formula; symmetry; method; remark; calculated band gap [eV]; lab value
Y2AlRh2F15; R-3c, rhombohedral; HSE; -; 3.88; -
Na2GeO3; Cmc21, orthorhombic; DD-r²SCANH with spin-orbit coupling; -; 7.31; -
InNbMoO7; P21/m; DD-r²SCANH with spin-orbit coupling; -; 3.04; -
BaCu2TiS4; P2221, orthorhombic; r²SCAN+rVV10; -; 1.48; -
MgGeTa2Mo2O12; Cmmm, orthorhombic; HSE; -; 1.50; -
Ca4Ni11FeO16; R-3m, rhombohedral; r²SCAN+U; -; 2.16; -
Cs2Pd9Pt4Rh2Te30; Cm, monoclinic; r²SCAN+rVV10; -; 0.00; -
Sr4AlTi3O12; Im-3m, cubic; r²SCAN; -; 0.00; -
Mn3Al4Si3; P4/nmm, tetragonal; r²SCAN; -; 0.00; -
Cs2LiPO4; Pnma, orthorhombic; r²SCAN; -; 5.11; -
SnTe3O8; Ia-3, cubic; HSE; -; 4.65; -
Nd3Au3Sb4; I-43d, cubic; HSE; 4f levels left out; 0.88; -
CsRbPt; P63/mmc, hexagonal; HSE; -; 2.27; -
LiZr2TaN4; P4/mmm; r²SCAN; -; 0.00; -
As2Se3; P-1; r²SCAN+D4; -; 1.49; As2Se3 (amorphous): optical gap = 1.76 eV (298 K, Tauc gap)
Ni6Mo2Sb2O17; R32, rhombohedral; r²SCANh; -; 3.71; -
ZrMo3Te6I2; Cmcm, orthorhombic; r²SCAN+rVV10; -; 0.51; -
Rh2(TeO3)3; Pnma, orthorhombic; HSE; -; 2.21; -
Sc4TaC3SBr; R3m, rhombohedral; r²SCAN; -; 0.00; -
SrEr3Ir7Si7; P4/nmm; r²SCAN; 4f levels left out; 0.00; -
Ga2Te3; Cc, monoclinic; an optimally tuned hybrid with spin-orbit coupling; -; 1.34; Ga2Te3 (F-43m): band gap = 1.1 eV (298 K)
Bi3GaO6; Cmc21, orthorhombic; DD-RSH-CAM with spin-orbit coupling; -; 3.64; -
CaLu2Te4; R-3m, rhombohedral; HSE; -; 1.68; -
Al9O12(AsO4); P21, monoclinic; r²SCAN; -; 4.75; -